First-principles data

VW<sub>4</sub> in R-3m | GGA-PBEsol | incompressibility 300 GPa
Li2O in Pnma, -1.2% biaxial strain in the (001) plane | r²SCAN | maximum first-shell Li–neighbour separation r<sub>max</sub> 2.046 Å | out-of-plane strain normal to (001) 0.571 %
wurtzite-derived Mg<sub>2</sub>PN<sub>3</sub>, uniaxial [001] strain of +1% | r²SCAN | lowest zone-center optical phonon frequency (negative if imaginary) 237.4 cm^-1 | one-third of the trace of the high-frequency dielectric tensor 3.973 | long-wavelength index of refraction (isotropic average) 1.993
Cs2InScS4 in P-3m1 | GGA-PBEsol | average volume per atom 25.5 A^3/atom